B3LYP-D4/C-PCM run on first transition state of Si-O bond breaking in the aqueous etching of SiO2 by H3PO4 (modeled with the SiF3-OSiF3 cluster), 3 further explicit waters, etchant at 1 mol/L, associative path; at this point: Si-O forms and H transfer finished: Si–O distance to the leaving group = 1.621 Å, abs(ν_imag) = 132 cm⁻¹, forming Si–O bond distance = 2.317 Å, attack angle relative to the bond to the leaving group = 78 degrees
DFT (r2SCAN) run on Zn2SnO4 (P4122) with Ce on 6.25% of the Zn sites (1.5×10²¹ cm⁻³), periodic array of neutral dopants, site beside 4 O, at the undoped r2SCAN lattice, site symmetry 2, no spin-orbit coupling (remark: not checked against measurements; one dopant per cell can't show mixed charge states) finished: free electrons per dopant = 1
PBE0-D3(BJ) on r2SCAN+rVV10 geometries run on a-SiCN:H with 21 at.% H (modeled as Si46N32C26H28), reaction Si-C + H2 → Si-H + H-C of one molecule with one Si-C bond, one site picked for a low-lying TS, d(Si–C) = 2.09 Å, attacked Si bound to 2 N + 2 C, leaving C to 1 H + 3 Si, ∠Si–C–X = 101°, 111°, 129° (remark: the glass is a bond-switching model; this glass's gap and easiest reactions may be those of defects) finished: theoretical E_LUMO − E_HOMO at Γ for the starting cell without the molecule = 3.19 eV, theoretical band gap Eg of the simulation cell (Γ point, pre-reactive complex) = 3.11 eV, theoretical Eg(Γ) at the transition state = 3.09 eV, theoretical supercell band gap at Γ in the product state = 2.79 eV
LAK on r2SCAN geometries run on a-InZnO (In:Zn = 1:3), O atom (bonded to 1 In and 3 Zn; 3.74 Å from the defect) at an O vacancy (charge +2; the missing O was bonded to 2 In and 1 Zn; nearest metals In at 2.4 Å, In at 2.4 Å, Zn at 2.7 Å, Zn at 3.0 Å and Zn at 3.4 Å) (remark: such values missed their lab check; a learned potential made the glass) finished: C_Q(¹⁷O) = 2.66 MHz
PBEsol on HSE06 geometries run on amorphous Al2O3 with an amorphous HfO2 overlayer, O vacancy (charge 0; 3.1 Å into the amorphous Al2O3 from the interface; nearest its centre are Al at 1.6 Å, Al at 1.6 Å and Al at 1.8 Å) in a stack (remark: atoms' shifts narrowly missed their lab check; one small model of the interface) finished: defect-induced initial-state O 1s CLS of a single atom at 2.6 Å from the centre of the defect = 0.15 eV, defect-induced initial-state O 1s CLS of a single atom at 2.7 Å from the centre of the defect = 0.02 eV, initial-state contribution to the defect-induced O 1s binding-energy shift ΔEB of an individual atom 2.8 Å from the defect center (algebraically lower of 2 distinct shifts at that distance) = -0.20 eV, initial-state O 1s BE shift due to the defect for the atom with the higher of 2 distinct values 2.8 Å from its center = 0.05 eV, defect-induced initial-state Al 2p CLS of a single atom at 2.9 Å from the centre of the defect = -0.02 eV, defect-induced initial-state O 1s CLS of a single atom at 3.1 Å from the centre of the defect = 0.01 eV
DD-PBE0 on r2SCAN geometries run on an extra Na atom in amorphous Y2O3, charge +1, mean over cells (remark: not checked against measurements; a learned potential made the glass; a lower path may be missing) finished: Em (10 Å, from lowest-energy site) = 3.32 eV
ωB97M-V/SMD//B3LYP-D4 run on HF2⁻-driven aqueous cleavage of the Si-N bond in the Si-rich SiN_x model cluster Si(SiH3)2(NH2)-NHSiH3, 3 additional explicit water molecules, 1 M etchant, associative mechanism (remark: this method missed its lab check; in ωB97M-V/SMD it lies below a neighboring minimum, so is no barrier from that side) finished: ΔG‡(TS1) vs. separated reactants (Si–F formation, 25 °C) = 27.9 kJ mol⁻¹, Gibbs free energy of TS3 (H transfer) relative to the separated reactants at 25 °C = 8.4 kJ mol⁻¹
DFT-PBEsol run on bare Cu(111), band of the antisymmetric C-H stretch of CH3 bonded to C (the higher in wavenumber of 2 such; one mode per cell) at the reacting site after the step EtSH → SEt* + H* (EtSH dissociates at a bond to H), 0.9 nm² cell (remark: not checked against measurements; the product may have lower forms) finished: IR intensity per cell from the dynamic dipole normal to the surface = 0.2 km/mol
RPBE on rescaled r2SCAN geometries run on Mo (space group Im-3m), Si-Cl pair (Si on Mo's site and Cl on Mo's site), 108-site supercell, 3.15 Å apart, on lattice sites 2.73 Å apart, sharing no host neighbours (remark: the same calculation in r2SCAN missed its lab check on indium's pairs in Cu and Ag; may not be converged with the k-mesh) finished: pair binding energy (positive when binding is favorable) = 0.015 eV
r2SCAN on HSE06 geometries run on aluminium nitride (AlN), S_N–Hf_Al center, charge +1, spin 1/2, about Cs symmetry, nucleus: Al with 4 N at 1.86 to 1.90 Å, 3.23 Å from the atom with the most spin, mean of 2 alike finished: aluminum-27 nuclear quadrupole coupling eQV_zz/h = -2.84 MHz, local spin population from Voronoi analysis = 0.006 electrons
DFT (r2SCAN) run on monoclinic gallium sesquioxide, Hf_Ga–C_O center, lowest-energy configuration for each charge state (remark: the pair may not be bound; not checked against measurements) finished: defect relaxation volume in charge state +1 at EF = E_VBM = 11.5 Å^3, relaxation volume for q = +1, EF at the CBM = 18.7 Å^3, strain derivative of the defect formation energy, dE_f/dε, for biaxial tension in the (001) plane, q = +1, EF at the VBM = -358 meV/%, dE_f/dε (uniaxial stress ∥ [100], tensile ε > 0, q = +1, EF = E_VBM) = -132 meV/%
r2SCAN with a full core hole run on amorphous InGaZnO4 of low density (4.75 g/cm³), O atom (neighbours Zn at 1.82 Å (which has 3 O), In at 2.10 Å (5 O), In at 2.23 Å (5 O); 3.91 Å from the defect) at an O vacancy (charge 0; the missing O was bonded to 3 In and 1 Ga; nearest metals In at 2.0 Å, Ga at 2.0 Å, In at 2.2 Å, In at 2.5 Å and Zn at 3.5 Å) (remark: such values missed their lab check; a learned potential made the glass) finished: defect-induced shift of the same atom's O K-edge onset = -0.45 eV, E_centroid(with defect) − E_centroid(without defect) for the same atom's O K-edge absorption = -0.09 eV
ωB97X-D3(BJ) run on the gas-phase protolysis WOF4 + CH3C(O)OH → WO(CH3C(O)O)F3 + HF finished: first reactant's reacting W–F bond length = 1.85 Å, Mayer bond order (MBO) of the reactive W–F bond in the first reactant = 1.02, net charge on the W atom in reactant 1 by Hirshfeld partitioning = 1.01 e, bond distance d(H–O) (reactant 2, reacting bond) = 0.97 Å, second-reactant Mayer bond order for the H–O bond that undergoes reaction = 0.95
r2SCAN+rVV10 run on HBr on alpha-cristobalite SiO2(101) bearing 4.9 surface OCH3 groups per nm², intact molecule, surface coverage 0.61 nm^-2 (remark: distant slab atoms move, so it may depend on the cell's size; at best metastable, as a reacted form is lower in r2SCAN+rVV10) finished: adsorption-induced deformation energy of the surface = 0.08 eV, deformation energy of the adsorbate = 0.03 eV, interaction term of the adsorption energy, with adsorbate and surface in their deformed geometries = -0.47 eV, non-local dispersion part of the adsorption energy = -0.12 eV, zero-point energy change upon adsorption (ΔZPE) = 0.05 eV, highest adsorbate harmonic frequency = 2046 cm⁻¹
RPBE//rev-vdW-DF2 run on the reaction SiN(CH3)2* → N(CH3)2* + Si* on Ni/Si-terminated NiSi(010) (axes b < a < c) (remark: not checked against measurements) finished: energy of reaction with all species adsorbed separately = 0.09 eV
HSE06 on r2SCAN+rVV10 geometries run on cubic rocksalt (B1) AlN with calcium and tin substituting 8.33% and 8.33% of the cations, respectively, cell and ions relaxed to zero stress, single Al40Ca4Sn4N48 SQS cell (remark: this method missed its lab check) finished: theoretical energy gap (counting any defect levels) = 4.53 eV